DFT results

r²SCAN-D4//ωB97X-D3(BJ) predicts that the gas-phase ion-pair formation e⁻ + SiF3(OtBu) → SiF2(OtBu)⁺ + F⁻ + e⁻ (remark: not checked against measurements) has a thermochemical threshold energy at 0 K of 11.12 eV.
r²SCAN-D4//ωB97X-D3(BJ) gives the gas-phase dissociative ionization e⁻ + Sr(C5Me5)2 → Sr(C5Me5) + C5Me5⁺ + 2 e⁻ (remark: not checked against measurements) a thermochemical threshold energy at 0 K of 9.74 eV.